DFT results

Calculations on BaAuZn2Ge (I4mm, #107) with r2SCAN (remark: metallic, and in good metals electrons carry most of the heat) yield an electronic thermal conductivity by Wiedemann Franz at 300 K of 31 W/(m K), a bulk over shear modulus of 2.09, a longitudinal sound speed of 3.60 km/s, a transverse sound speed of 1.95 km/s, a mean sound speed of 2.17 km/s, a Debye temperature of 231 K and a minimum lattice thermal conductivity of 0.53 W/(m K).

Calculations on CaScTiPt2 (I-4m2) with r2SCAN (remark: metallic, and in good metals electrons carry most of the heat) yield an electronic thermal conductivity by Wiedemann Franz at 300 K of 15 W/(m K), a bulk over shear modulus of 3.61, a longitudinal sound speed of 4.22 km/s, a transverse sound speed of 1.90 km/s, a mean sound speed of 2.14 km/s, a Debye temperature of 230 K and a minimum lattice thermal conductivity of 0.58 W/(m K).

Calculations on BaMgGaSn2 (I-4m2, #119) with r2SCAN (remark: metallic, and in good metals electrons carry most of the heat) yield an electronic thermal conductivity by Wiedemann Franz at 300 K (PBEsol) of 13 W/(m K), a bulk over shear modulus of 3.60, a longitudinal sound speed of 3.20 km/s, a transverse sound speed of 1.44 km/s, a mean sound speed of 1.62 km/s, a Debye temperature of 158 K and a minimum lattice thermal conductivity of 0.36 W/(m K).

With r2SCAN, we obtain for Hf2C (Fd-3m, #227) (remark: metallic, and in good metals electrons carry most of the heat) an electronic thermal conductivity by Wiedemann Franz at 300 K of 24 W/(m K), a bulk over shear modulus of 1.95, a longitudinal sound speed of 4.55 km/s, a transverse sound speed of 2.51 km/s, a mean sound speed of 2.80 km/s, a Debye temperature of 328 K and a minimum lattice thermal conductivity of 0.82 W/(m K).

With r2SCAN, we obtain for SmNi2P2 (I4/mmm, #139) (remark: metallic, and in good metals electrons carry most of the heat) an electronic thermal conductivity by Wiedemann Franz at 300 K of 42 W/(m K), a bulk over shear modulus of 1.64, a longitudinal sound speed of 5.96 km/s, a transverse sound speed of 3.46 km/s, a mean sound speed of 3.84 km/s, a Debye temperature of 470 K and a minimum lattice thermal conductivity of 1.2 W/(m K).

Calculations on CuAu-I-type platinum manganese with r2SCAN (remark: metallic, and in good metals electrons carry most of the heat) yield an electronic thermal conductivity by Wiedemann Franz at 300 K (PBEsol) of 67 W/(m K), a bulk over shear modulus of 1.91, a longitudinal sound speed of 4.68 km/s, a transverse sound speed of 2.59 km/s, a mean sound speed of 2.89 km/s, a Debye temperature of 351 K and a minimum lattice thermal conductivity of 0.91 W/(m K).

Calculations on Zr4C2SbTe (P-6m2, #187) with r2SCAN (remark: metallic, and in good metals electrons carry most of the heat) yield an electronic thermal conductivity by Wiedemann Franz at 300 K of 20 W/(m K), a bulk over shear modulus of 1.96, a longitudinal sound speed of 5.76 km/s, a transverse sound speed of 3.17 km/s, a mean sound speed of 3.54 km/s, a Debye temperature of 401 K and a minimum lattice thermal conductivity of 0.98 W/(m K).

With r2SCAN, we obtain for SnP3 (R-3m) (remark: metallic, and in good metals electrons carry most of the heat) an electronic thermal conductivity by Wiedemann Franz at 300 K of 27 W/(m K), a bulk over shear modulus of 1.67, a longitudinal sound speed of 4.59 km/s, a transverse sound speed of 2.65 km/s, a mean sound speed of 2.94 km/s, a Debye temperature of 316 K and a minimum lattice thermal conductivity of 0.72 W/(m K).

Calculations on CaCuAgSi2 (I-4m2, #119) with r2SCAN (remark: metallic, and in good metals electrons carry most of the heat) yield an electronic thermal conductivity by Wiedemann Franz at 300 K of 84 W/(m K), a bulk over shear modulus of 1.80, a longitudinal sound speed of 5.63 km/s, a transverse sound speed of 3.18 km/s, a mean sound speed of 3.54 km/s, a Debye temperature of 405 K and a minimum lattice thermal conductivity of 0.99 W/(m K).

Calculations on V4GaGeC2 (P-6m2) with r2SCAN (remark: metallic, and in good metals electrons carry most of the heat) yield an electronic thermal conductivity by Wiedemann Franz at 300 K of 35 W/(m K), a bulk over shear modulus of 1.58, a longitudinal sound speed of 7.41 km/s, a transverse sound speed of 4.34 km/s, a mean sound speed of 4.81 km/s, a Debye temperature of 630 K and a minimum lattice thermal conductivity of 1.7 W/(m K).

With r2SCAN, we obtain for Ir3Ge (I4/mcm, #140) (remark: metallic, and in good metals electrons carry most of the heat) an electronic thermal conductivity by Wiedemann Franz at 300 K of 8.4 W/(m K), a bulk over shear modulus of 2.55, a longitudinal sound speed of 4.94 km/s, a transverse sound speed of 2.51 km/s, a mean sound speed of 2.81 km/s, a Debye temperature of 345 K and a minimum lattice thermal conductivity of 0.94 W/(m K).

Calculations on TiNbMo6 (P4/mmm) with r2SCAN (remark: metallic, and in good metals electrons carry most of the heat) yield an electronic thermal conductivity by Wiedemann Franz at 300 K of 120 W/(m K), a bulk over shear modulus of 2.59, a longitudinal sound speed of 6.22 km/s, a transverse sound speed of 3.14 km/s, a mean sound speed of 3.52 km/s, a Debye temperature of 417 K and a minimum lattice thermal conductivity of 1.1 W/(m K).

Calculations on MnNi6Zn (P4/mmm) with r2SCAN (remark: metallic, and in good metals electrons carry most of the heat) yield an electronic thermal conductivity by Wiedemann Franz at 300 K (PBEsol) of 110 W/(m K), a bulk over shear modulus of 2.13, a longitudinal sound speed of 5.93 km/s, a transverse sound speed of 3.19 km/s, a mean sound speed of 3.56 km/s, a Debye temperature of 475 K and a minimum lattice thermal conductivity of 1.4 W/(m K).

With r2SCAN, we obtain for CaScPt2Zn (I-4m2, #119) (remark: metallic, and in good metals electrons carry most of the heat) an electronic thermal conductivity by Wiedemann Franz at 300 K of 38 W/(m K), a bulk over shear modulus of 3.61, a longitudinal sound speed of 3.89 km/s, a transverse sound speed of 1.75 km/s, a mean sound speed of 1.97 km/s, a Debye temperature of 216 K and a minimum lattice thermal conductivity of 0.56 W/(m K).

Calculations on Zr3In2Al (P4/mmm) with r2SCAN (remark: metallic, and in good metals electrons carry most of the heat) yield an electronic thermal conductivity by Wiedemann Franz at 300 K of 38 W/(m K), a bulk over shear modulus of 1.79, a longitudinal sound speed of 5.08 km/s, a transverse sound speed of 2.88 km/s, a mean sound speed of 3.20 km/s, a Debye temperature of 345 K and a minimum lattice thermal conductivity of 0.79 W/(m K).

Calculations on Mg2Cu3Si (P63/mmc, #194) with r2SCAN (remark: metallic, and in good metals electrons carry most of the heat) yield an electronic thermal conductivity by Wiedemann Franz at 300 K of 100 W/(m K), a bulk over shear modulus of 1.52, a longitudinal sound speed of 6.24 km/s, a transverse sound speed of 3.70 km/s, a mean sound speed of 4.09 km/s, a Debye temperature of 506 K and a minimum lattice thermal conductivity of 1.3 W/(m K).